{"formula": "Ti2Ni2GeSi3", "sg": "Pm", "case": "+3% biaxial strain in the (001) plane, other dimensions held", "xc": "DFT-r2SCAN", "density of states within about 0.2 eV of the Fermi energy [states/eV per atom]": 0.618}
{"formula": "W3TaGeSi7", "sg": "Imm2, no. 44", "xc": "DFT-PBEsol", "average volume per atom [A^3/atom]": 13.8}
{"formula": "FeBr2 (iron(II) bromide)", "case": "ultrathin sheet, under an in-plane biaxial strain of +2%", "xc": "DFT-r2SCAN", "net magnetization [μB/atom]": 1.33}
{"formula": "CdHg3S3Te", "sg": "P3m1", "xc": "DFT-r2SCAN", "calculated band gap Eg [eV]": 0.00}